Simulation summary

[r2SCAN] wurtzite GaN alloyed with Fe at 8.33% of the cation sites, fully relaxed, single Ga₄₄Fe₄N₄₈ SQS, single domain (remark: not checked against measurements): stiffness tensor element c11 = 349 GPa, stiffness tensor element c12 = 134 GPa, stiffness tensor element c13 = 100 GPa, stiffness tensor element c33 = 383 GPa, stiffness tensor element c44 = 93 GPa
[PBEsol] wurtzite GaN with Zn on 4.17% of the cation sites and Hf on 4.17% of the cation sites, stress-free, one quasi-random Ga44Zn2Hf2N48 cell, single domain (remark: not checked against measurements): stiffness tensor element c11 = 327 GPa, stiffness tensor element c12 = 129 GPa, stiffness tensor element c13 = 99 GPa, stiffness tensor element c33 = 353 GPa, stiffness tensor element c44 = 86 GPa
[r²SCAN+rVV10] Sc,Ta-codoped polar orthorhombic ZrO₂ (Pca2₁) with 12.5% Sc and 12.5% Ta on the cation sites, stress-free, one Zr₂₄Sc₄Ta₄O₆₄ SQS, monodomain, 1 = long axis, 3 = polarization direction with fluorite as the nonpolar reference (remark: not checked against measurements): stiffness tensor element c11 = 357 GPa, stiffness tensor element c22 = 382 GPa, stiffness tensor element c33 = 371 GPa, stiffness tensor element c23 = 122 GPa, stiffness tensor element c13 = 99 GPa, stiffness tensor element c12 = 136 GPa
[r²SCAN+rVV10] wurtzite AlN with Mg on 16.7% of the cation sites and Si on 16.7% of the cation sites, (0001) film at -3% biaxial strain, one quasi-random Al32Mg8Si8N48 cell, single domain (remark: not checked against measurements): stiffness tensor element c11 = 432 GPa, stiffness tensor element c12 = 178 GPa, stiffness tensor element c13 = 110 GPa, stiffness tensor element c33 = 429 GPa, stiffness tensor element c44 = 100 GPa
[HSE06] wurtzite GaN co-doped with Li (4.17% of cation sites) and Nb (4.17% of cation sites), fully relaxed, single Ga₄₄Li₂Nb₂N₄₈ SQS, single domain (remark: not checked against measurements): stiffness tensor element c11 = 337 GPa, stiffness tensor element c12 = 128 GPa, stiffness tensor element c13 = 96 GPa, stiffness tensor element c33 = 356 GPa, stiffness tensor element c44 = 92 GPa
[PBEsol] Pca2₁ ZrO₂ with 3.12% Sr on cation sites, compensated by vacancies on 1.56% of O sites, (111) thin film under +3% epitaxial strain, equal biaxial, one Zr₃₁SrO₆₃ SQS supercell, single-domain, Cartesian 1 along the longest lattice vector of the polar cell, 3 along +P with fluorite as the zero of polarization (remark: not checked against measurements): stiffness tensor element c11 = 218 GPa, stiffness tensor element c22 = 330 GPa, stiffness tensor element c33 = 340 GPa, stiffness tensor element c23 = 102 GPa, stiffness tensor element c13 = 62 GPa, stiffness tensor element c12 = 86 GPa
[LDA] wurtzite AlN alloyed with Sc at 25% of the cation sites, (0001) film, εxx = εyy = +2%, single SQS cell (Al₃₆Sc₁₂N₄₈), single ferroelectric domain (remark: not checked against measurements): stiffness tensor element c11 = 309 GPa, stiffness tensor element c12 = 142 GPa, stiffness tensor element c13 = 134 GPa, stiffness tensor element c33 = 177 GPa, stiffness tensor element c44 = 118 GPa
[PBEsol] wurtzite ZnO alloyed with Mg at 75% of the cation sites, fully relaxed, single Mg₃₆Zn₁₂O₄₈ SQS, single domain (remark: not checked against measurements): stiffness tensor element c11 = 192 GPa, stiffness tensor element c12 = 106 GPa, stiffness tensor element c13 = 97 GPa, stiffness tensor element c33 = 146 GPa, stiffness tensor element c44 = 50 GPa
[PBEsol] wurtzite GaN with Y on 16.7% of the cation sites, (0001) film at +1% biaxial strain, one quasi-random Ga40Y8N48 cell, single domain (remark: not checked against measurements): stiffness tensor element c11 = 264 GPa, stiffness tensor element c12 = 117 GPa, stiffness tensor element c13 = 105 GPa, stiffness tensor element c33 = 252 GPa, stiffness tensor element c44 = 76 GPa
[r²SCAN+rVV10] wurtzite GaN co-doped with Mg (16.7% of cation sites) and Ge (16.7% of cation sites), fully relaxed, single Ga₃₂Mg₈Ge₈N₄₈ SQS, single domain (remark: not checked against measurements): stiffness tensor element c11 = 330 GPa, stiffness tensor element c12 = 126 GPa, stiffness tensor element c13 = 95 GPa, stiffness tensor element c33 = 350 GPa, stiffness tensor element c44 = 90 GPa
[r²SCAN+rVV10] O-deficient orthorhombic Pca2_1 ZrO₂ with uncompensated vacancies on 3.12% of the O sites, film orientation: (001), biaxial strain: -2%, cell: Zr₃₂O₆₂, single domain, long axis: 1, polarization direction (fluorite reference): 3 (remark: not checked against measurements): stiffness tensor element c11 = 429 GPa, stiffness tensor element c22 = 375 GPa, stiffness tensor element c33 = 369 GPa, stiffness tensor element c23 = 135 GPa, stiffness tensor element c13 = 133 GPa, stiffness tensor element c12 = 195 GPa
[r2SCAN] Pca2₁ ZrO₂ with 3.12% Ba on cation sites, compensated by vacancies on 1.56% of O sites, (111) thin film under -1% epitaxial strain, equal biaxial, one Zr₃₁BaO₆₃ SQS supercell, single-domain, Cartesian 1 along the longest lattice vector of the polar cell, 3 along +P with fluorite as the zero of polarization (remark: not checked against measurements): stiffness tensor element c11 = 363 GPa, stiffness tensor element c22 = 355 GPa, stiffness tensor element c33 = 357 GPa, stiffness tensor element c23 = 118 GPa, stiffness tensor element c13 = 109 GPa, stiffness tensor element c12 = 138 GPa
[r²SCAN+rVV10] wurtzite AlN alloyed with Ga at 83.3% of the cation sites, fully relaxed, single Ga₄₀Al₈N₄₈ SQS, single domain (remark: not checked against measurements): stiffness tensor element c11 = 371 GPa, stiffness tensor element c12 = 137 GPa, stiffness tensor element c13 = 99 GPa, stiffness tensor element c33 = 405 GPa, stiffness tensor element c44 = 100 GPa
[PBEsol] wurtzite Al₀.₆₇Sc₀.₃₃N alloyed with In at 2.08% of the cation sites, fully relaxed, single Al₃₁Sc₁₆InN₄₈ SQS, single domain (remark: not checked against measurements): stiffness tensor element c11 = 292 GPa, stiffness tensor element c12 = 147 GPa, stiffness tensor element c13 = 132 GPa, stiffness tensor element c33 = 186 GPa, stiffness tensor element c44 = 95 GPa
[HSE06] polar o-phase ZrO₂ with Ce replacing 6.25% of the cations plane by plane, in adjacent cation planes normal to its b axis, zero stress, Zr₃₀Ce₂O₆₄ supercell, single domain, axis 1 ∥ long axis, axis 3 ∥ P (fluorite reference) (remark: not checked against measurements): stiffness tensor element c11 = 339 GPa, stiffness tensor element c22 = 397 GPa, stiffness tensor element c33 = 390 GPa, stiffness tensor element c23 = 131 GPa, stiffness tensor element c13 = 100 GPa, stiffness tensor element c12 = 133 GPa
[r²SCAN+rVV10] wurtzite AlN co-doped with Mg (25% of cation sites) and Zr (25% of cation sites), fully relaxed, single Al₂₄Mg₁₂Zr₁₂N₄₈ SQS, single domain (remark: not checked against measurements): stiffness tensor element c11 = 267 GPa, stiffness tensor element c12 = 138 GPa, stiffness tensor element c13 = 126 GPa, stiffness tensor element c33 = 164 GPa, stiffness tensor element c44 = 95 GPa
[PBEsol] polar orthorhombic (Pca21) HfO2 with La on 12.5% of the cation sites and compensating vacancies on 3.12% of the O sites, stress-free, one quasi-random Hf28La4O62 cell, single domain, axis 1 the long one and 3 along the polarization as counted from fluorite (remark: not checked against measurements): stiffness tensor element c11 = 299 GPa, stiffness tensor element c22 = 351 GPa, stiffness tensor element c33 = 355 GPa, stiffness tensor element c23 = 131 GPa, stiffness tensor element c13 = 121 GPa, stiffness tensor element c12 = 119 GPa
[PBEsol] wurtzite AlN with Ca on 16.7% of the cation sites and Si on 16.7% of the cation sites, (0001) film at -3% biaxial strain, one quasi-random Al32Ca8Si8N48 cell, single domain (remark: not checked against measurements): stiffness tensor element c11 = 325 GPa, stiffness tensor element c12 = 151 GPa, stiffness tensor element c13 = 105 GPa, stiffness tensor element c33 = 330 GPa, stiffness tensor element c44 = 71 GPa
[PBEsol] polar orthorhombic (Pca21) Hf0.5Zr0.5O2, (001) film at 0% biaxial strain, one quasi-random Hf16Zr16O64 cell, single domain, axis 1 the long one and 3 along the polarization as counted from fluorite (remark: not checked against measurements): stiffness tensor element c11 = 382 GPa, stiffness tensor element c22 = 388 GPa, stiffness tensor element c33 = 377 GPa, stiffness tensor element c23 = 129 GPa, stiffness tensor element c13 = 116 GPa, stiffness tensor element c12 = 151 GPa
[PBEsol] wurtzite AlN with Mg on 16.7% of the cation sites and Ti on 16.7% of the cation sites, (0001) film at -1% biaxial strain, one quasi-random Al32Mg8Ti8N48 cell, single domain (remark: not checked against measurements): stiffness tensor element c11 = 321 GPa, stiffness tensor element c12 = 145 GPa, stiffness tensor element c13 = 120 GPa, stiffness tensor element c33 = 265 GPa, stiffness tensor element c44 = 88 GPa
[LDA] wurtzite AlN alloyed with B at 4.17% of the cation sites, (0001) film, εxx = εyy = +2%, single SQS cell (Al₄₆B₂N₄₈), single ferroelectric domain (remark: not checked against measurements): stiffness tensor element c11 = 367 GPa, stiffness tensor element c12 = 117 GPa, stiffness tensor element c13 = 113 GPa, stiffness tensor element c33 = 317 GPa, stiffness tensor element c44 = 125 GPa
[PBEsol] Pca2₁ ZrO₂ with 6.25% Y on cation sites, compensated by vacancies on 1.56% of O sites, (111) thin film under -2% epitaxial strain, equal biaxial, one Zr₃₀Y₂O₆₃ SQS supercell, single-domain, Cartesian 1 along the longest lattice vector of the polar cell, 3 along +P with fluorite as the zero of polarization (remark: not checked against measurements): stiffness tensor element c11 = 383 GPa, stiffness tensor element c22 = 375 GPa, stiffness tensor element c33 = 366 GPa, stiffness tensor element c23 = 133 GPa, stiffness tensor element c13 = 137 GPa, stiffness tensor element c12 = 171 GPa
[LDA] wurtzite GaN alloyed with Nd at 25% of the cation sites, fully relaxed, single Ga₃₆Nd₁₂N₄₈ SQS, single domain (remark: not checked against measurements): stiffness tensor element c11 = 239 GPa, stiffness tensor element c12 = 121 GPa, stiffness tensor element c13 = 113 GPa, stiffness tensor element c33 = 257 GPa, stiffness tensor element c44 = 58 GPa
[LDA] wurtzite AlN co-doped with Mg (16.7% of cation sites) and Hf (16.7% of cation sites), (0001) film, εxx = εyy = +1%, single SQS cell (Al₃₂Mg₈Hf₈N₄₈), single ferroelectric domain (remark: not checked against measurements): stiffness tensor element c11 = 298 GPa, stiffness tensor element c12 = 138 GPa, stiffness tensor element c13 = 127 GPa, stiffness tensor element c33 = 188 GPa, stiffness tensor element c44 = 103 GPa